With PBEsol, we obtain for a (110)-oriented surface of N4NbTi3 (space group P4/mmm) (10.8 Å film) a D(E) averaged from about 0.2 eV below to about 0.2 eV above E_F of 0.418 states/eV per atom.

With LDA, we obtain for CoV2Se4 (space group C2/m) a D(E) averaged from about 0.2 eV below to about 0.2 eV above E_F of 0.733 states/eV per atom.

With PBE+D3(BJ), we obtain for PdS2Se4Ta2 (space group Cm) a D(E) averaged from about 0.2 eV below to about 0.2 eV above E_F of 0.149 states/eV per atom.

With PBE, we obtain for a (11-20)-oriented surface of HfN (space group P6_3mc) (5.2 Å film) a D(E) averaged from about 0.2 eV below to about 0.2 eV above E_F of 0.449 states/eV per atom.

Calculations on a (10-11)-oriented surface of IrPd (space group R-3m) (7.1 Å film) with r²SCAN yield a D(E) averaged from about 0.2 eV below to about 0.2 eV above E_F of 1.269 states/eV per atom.

Calculations on a (101)-oriented surface of CuO (space group P4_2/mmc) (10.1 Å film) with revPBE+D3(BJ) yield a D(E) averaged from about 0.2 eV below to about 0.2 eV above E_F of 0.599 states/eV per atom.

With rVV10, we obtain for a (100)-oriented surface of SiTi (space group Cmmm) (5.4 Å film) a D(E) averaged from about 0.2 eV below to about 0.2 eV above E_F of 0.977 states/eV per atom.

Calculations on the (11-20) surface of Nb3VC2N2 (space group P-6m2) (7.3 Å film) with PBE yield a D(E) averaged from about 0.2 eV below to about 0.2 eV above E_F of 0.480 states/eV per atom.

With PBE, we obtain for the (110) surface of Co2PtPd (space group Pmmm) (8.7 Å film) a D(E) averaged from about 0.2 eV below to about 0.2 eV above E_F of 1.266 states/eV per atom, a spin polarization near E_F of -72.20 % and a maximum local spin moment of 1.967 μ_B.

Calculations on a (100)-oriented surface of GeNiPtSi (space group Pmn2_1) (5.3 Å film) with PBE yield a D(E) averaged from about 0.2 eV below to about 0.2 eV above E_F of 0.452 states/eV per atom.

With PBEsol, we obtain for a (10-10)-oriented surface of CoCu (space group P-3m1) (8.6 Å film) a D(E) averaged from about 0.2 eV below to about 0.2 eV above E_F of 0.694 states/eV per atom, a spin polarization near E_F of -50.72 % and a maximum local spin moment of 1.703 μ_B.

With PBEsol, we obtain for a (100)-oriented surface of CdPt2Sr2 (space group Immm) (6.8 Å film) a D(E) averaged from about 0.2 eV below to about 0.2 eV above E_F of 0.363 states/eV per atom.

With revPBE, we obtain for a (11-20)-oriented surface of GeNi2 (space group P6_3/mmc) (4.0 Å film) a D(E) averaged from about 0.2 eV below to about 0.2 eV above E_F of 1.177 states/eV per atom.

With vdW-DF-cx, we obtain for C3Ta2Zr (space group P-3m1) a D(E) averaged from about 0.2 eV below to about 0.2 eV above E_F of 0.284 states/eV per atom.

With PBE, we obtain for a (110)-oriented surface of AlRu2Ta (space group P4/mmm) (6.6 Å film) a D(E) averaged from about 0.2 eV below to about 0.2 eV above E_F of 0.770 states/eV per atom.

Calculations on a (001)-oriented surface of Fe (space group Fm-3m) (3.4 Å film) with PBEsol (remark: doubtful) yield a D(E) averaged from about 0.2 eV below to about 0.2 eV above E_F of 2.515 states/eV per atom.

Calculations on a 2D sheet of S8TaW3 (space group Cm) (2 layers) with optB86b-vdW yield a D(E) averaged from about 0.2 eV below to about 0.2 eV above E_F of 0.315 states/eV per atom.

With PBE, we obtain for the (001) surface of TiSe (space group Pnma) (15.7 Å film) a D(E) averaged from about 0.2 eV below to about 0.2 eV above E_F of 0.924 states/eV per atom.

Calculations on a (111)-oriented surface of Cu3Au-type HfRh3 (11.2 Å film) with PBEsol yield a D(E) averaged from about 0.2 eV below to about 0.2 eV above E_F of 1.040 states/eV per atom.

Calculations on the (100) surface of C54 TiSi2 (space group Fddd) (4.8 Å film) with WC yield a D(E) averaged from about 0.2 eV below to about 0.2 eV above E_F of 0.620 states/eV per atom.

Calculations on a (11-20)-oriented surface of AsTa (space group P-6m2) (11.8 Å film) with PBE yield a D(E) averaged from about 0.2 eV below to about 0.2 eV above E_F of 0.379 states/eV per atom.

With PBE, we obtain for HfN2Zr (space group C2/m) a D(E) averaged from about 0.2 eV below to about 0.2 eV above E_F of 0.315 states/eV per atom, a modulus of rigidity (Hill average) of 149.5 GPa, an E_VRH of 375.4 GPa, a Poisson's ratio from the Hill-averaged bulk and shear moduli of 0.255, a longitudinal acoustic velocity (polycrystalline average) of 6.633 km/s and a S-wave velocity of the polycrystalline material of 3.801 km/s.

Calculations on GeSn (space group R-3m) with LDA yield a D(E) averaged from about 0.2 eV below to about 0.2 eV above E_F of 0.171 states/eV per atom and an avg. Fermi velocity v_F of 5.365 10⁵ m/s.

With AM05, we obtain for Sn (space group Imma) a D(E) averaged from about 0.2 eV below to about 0.2 eV above E_F of 0.493 states/eV per atom and an avg. Fermi velocity v_F of 12.46 10⁵ m/s.

With PBEsol, we obtain for fluorite-type CoSi2 a D(E) averaged from about 0.2 eV below to about 0.2 eV above E_F of 0.338 states/eV per atom and an avg. Fermi velocity v_F of 7.527 10⁵ m/s.

With PBE, we obtain for the (001) surface of Cs2AgF4 (space group I4/mmm) (14.8 Å film) a D(E) averaged from about 0.2 eV below to about 0.2 eV above E_F of 0.457 states/eV per atom.

Calculations on a (001)-oriented surface of CrB-type BaPb (space group Cmcm) (12.0 Å film) with AM05 yield a D(E) averaged from about 0.2 eV below to about 0.2 eV above E_F of 0.677 states/eV per atom.

With PBEsol, we obtain for a slab model of the (100) surface of GePt2Si (about 7 Å thick ({110} on the underlying tetragonal axes), with Zr for the outermost Ge) a D(E) averaged from about 0.2 eV below to about 0.2 eV above E_F of 0.392 states/eV per atom.

Calculations on hcp Re (space group P6_3/mmc) with PBE yield a D(E) averaged from about 0.2 eV below to about 0.2 eV above E_F of 0.807 states/eV per atom.

Calculations on a 2D sheet of 2H-Br2La (space group P6_3/mmc) (4 layers) with r2SCAN+D3(BJ) yield a D(E) averaged from about 0.2 eV below to about 0.2 eV above E_F of 1.447 states/eV per atom.

With optB88-vdW, we obtain for a (100)-oriented surface of tetragonal Si2W (space group I4/mmm) (8.1 Å film) a D(E) averaged from about 0.2 eV below to about 0.2 eV above E_F of 0.583 states/eV per atom.

Calculations on a (110)-oriented surface of AuVZn2 (space group P4/mmm) (3.9 Å film) with PBE yield a D(E) averaged from about 0.2 eV below to about 0.2 eV above E_F of 0.675 states/eV per atom.